Computed values

| crystal | space group | theory | result |
|---|---|---|---|
| BiCsO$_{2}$ | C2/c, monoclinic | r2SCAN+rVV10 | shear modulus 14 GPa; Young's modulus 35 GPa |
| Cd3As2S8 | P-4n2 | HSE06+D3 | volume 24.7 Å³/atom |